Calculated properties

antifluorite Be₂B
functional: HSEsol
unit-cell edge length a: 4.548 Å
experiment: a = 4.661 Å (fluorite type)

KEuSiS₄ in P2₁
functional: r2SCAN meta-GGA
unit-cell edge length a: 6.569 Å
cell parameter along the b axis: 6.721 Å
cell parameter along the c axis: 8.583 Å
interaxial angle β: 107.27 deg